Simulation summary

compound  system  functional  remark  initial-state contribution to the O 1s binding energy shift from the average over O atoms in the defect-free film [eV]  initial-state contribution to the O 1s binding energy shift, referenced to the same atom with no defect present [eV]
amorphous Ga-Zn mixed oxide with a molar Ga-to-Zn ratio of 2:1  O atom (bonded to 2 Ga and 1 Zn; 2.85 Å from the defect) at interstitial H (charge -1; as a hydroxyl; nearest metals Ga at 2.5 Å, Zn at 2.5 Å, Zn at 2.5 Å, Ga at 3.0 Å and Ga at 3.0 Å)  r2SCAN  not checked against measurements; a learned potential made the glass; metals trap two of the electrons; includes a lasting rearrangement of the glass; without the cell's charged background, about 0.2 eV higher per unit of positive charge; with the core hole its sign may differ  -0.43  -0.07
amorphous phase of In-Ga-Zn-O with 2:3:1 cation stoichiometry  O atom (bonded to 2 Ga and 1 Zn; 3.48 Å from the defect) at interstitial H (charge +1; as a hydroxyl; nearest metals Ga at 2.5 Å, In at 2.6 Å, Zn at 2.7 Å, In at 2.8 Å and Ga at 2.8 Å)  r2SCAN  not checked against measurements; a learned potential made the glass; without the cell's charged background, about 0.2 eV higher per unit of positive charge; with the core hole its sign may differ  0.23  0.14
amorphous Ga-Zn mixed oxide with a molar Ga-to-Zn ratio of 1:2  O atom (bonded to 1 Ga and 3 Zn; 3.39 Å from the defect) at interstitial H (charge -1; as a hydroxyl; nearest metals Zn at 2.4 Å, Zn at 2.5 Å, Zn at 2.6 Å, Zn at 2.6 Å and Ga at 3.2 Å)  r2SCAN  not checked against measurements; a learned potential made the glass; metals trap two of the electrons, and in HSE06 such forms are almost never as stable as charge +1; includes a lasting rearrangement of the glass; without the cell's charged background, about 0.2 eV higher per unit of positive charge; with the core hole its sign may differ  0.20  -0.10
amorphous In-Zn mixed oxide with a molar In-to-Zn ratio of 2:1  O atom (bonded to 2 In and 1 Zn; 3.35 Å from the defect) at interstitial H (charge -1; as a hydroxyl; nearest metals In at 2.4 Å, In at 2.5 Å, Zn at 2.6 Å, In at 2.7 Å and In at 2.8 Å)  r2SCAN  not checked against measurements; a learned potential made the glass; it may ionize in a larger cell; metals trap two of the electrons, and in HSE06 such forms are almost never as stable as charge +1; includes a lasting rearrangement of the glass; without the cell's charged background, about 0.2 eV higher per unit of positive charge; with the core hole its sign may differ  -0.02  0.02
amorphous Ga-Zn mixed oxide with a molar Ga-to-Zn ratio of 1:1  O atom (bonded to 2 Ga and 2 Zn; to 1 Ga and 2 Zn without the defect; 3.14 Å from the defect) at an O vacancy (charge +2; the missing O was bonded to 2 Ga and 1 Zn; nearest metals Zn at 1.8 Å, Ga at 2.0 Å, Ga at 2.4 Å, Ga at 3.0 Å and Zn at 3.2 Å)  r2SCAN  not checked against measurements; a learned potential made the glass; without the cell's charged background, about 0.2 eV higher per unit of positive charge; with the core hole its sign may differ  0.61  0.47
amorphous phase of In-Ga-Zn-O with 3:2:1 cation stoichiometry  O atom (neighbours Zn at 2.08 Å (which has 4 O), In at 2.15 Å (6 O), In at 2.18 Å (6 O), In at 2.23 Å (6 O); 2.7 Å from the defect) at an O vacancy (charge +2; the missing O was bonded to 1 Ga and 3 Zn; nearest metals Zn at 2.4 Å, Zn at 2.5 Å, Zn at 2.6 Å, Ga at 2.7 Å and In at 3.1 Å)  r2SCAN  not checked against measurements; a learned potential made the glass; without the cell's charged background, about 0.2 eV higher per unit of positive charge; with the core hole its sign may differ  0.13  0.35
glassy In2O3  O atom (bonded to 4 In; 3.66 Å from the defect) at two interstitial H from a split H2 (charge 0; as one H on metal and a hydroxyl; the metals nearest to either H are In at 1.7 Å, In at 2.7 Å, In at 2.8 Å, In at 2.9 Å and In at 3.2 Å)  r2SCAN  not checked against measurements; a learned potential made the glass; includes a lasting rearrangement of the glass; with the core hole its sign may differ  0.42  0.06
low-density a-InGaZnO4 (ρ = 4.75 g/cm³)  O atom (bonded to 1 Ga and 2 Zn; to 1 In, 1 Ga and 2 Zn without the defect; 3.29 Å from the defect) at two interstitial H from a split H2 (charge 0; as one H on metal and a hydroxyl; the metals nearest to either H are Zn at 1.6 Å, Ga at 2.5 Å, Zn at 2.5 Å, Ga at 3.2 Å and In at 3.7 Å)  r2SCAN  not checked against measurements; a learned potential made the glass; with the core hole its sign may differ  -0.23  -0.01